Calculated properties

[rev-vdW-DF2] orthorhombic AuAsS (Pca2_1), -1.5% isotropic strain within the (001) plane: average volume per atom = 21.4 Å^3/atom
[DFT (r2SCAN)] Al2Se3S2 (Cm), on the lattice of Ga2Se3S2: CBM effective mass = 0.68 m₀
[MACE-MPA-0 (machine-learned potential)] monoclinic Ti2Rh2MgZn (C2/m): bulk modulus K = 135 GPa
[DFT (PBEsol)] tetragonal GeHf2C2Sn (I-4m2): D(E) averaged from about 0.2 eV below to about 0.2 eV above EF = 0.458 states/eV per atom
[PET-OMat-S (machine-learned potential)] monoclinic gallium sesquisulfide, +3.6% isotropic strain within the (001) plane: strain energy = 10.03 meV atom⁻¹, mean in-plane stress σ∥ (positive = tensile) = 1.950 GPa
[DFT (r2SCAN)] tetragonal MgHgSi2P4 (I-4): CBM effective mass = 0.29 m₀
[MACE-MPA-0 (machine-learned potential)] tetragonal Ir12Co2Ni (I4/m), +1.6% isotropic strain within the (001) plane: strain energy = 11.86 meV atom⁻¹, mean in-plane stress σ∥ (positive = tensile) = 8.314 GPa
[DFT (PBEsol)] monoclinic EuTaSe4 (C2/c): magnetic moment per atom = 1.07 Bohr magnetons per atom
[hybrid DFT (HSE06)] tetragonal YLuAl2O6 (P4/mmm), same cell size and shape as LaLuAl2O6: calculated direct band gap = 4.707 eV
[DFT (PBEsol)] tetragonal Ca2Pt2Pd2P3 (I-4m2): calculated band gap Eg = 0.00 eV
[GW (G0W0@HSE06)] SiC2N4 (Pn-3m), +2.4% biaxial strain in the (111) plane: calculated direct band gap = 6.984 eV, median ħω of optical transitions = 10.35 eV
[DFT (r2SCAN)] hexagonal Ca2NiSi3 (P-62m): average volume per atom = 19.6 Å^3/atom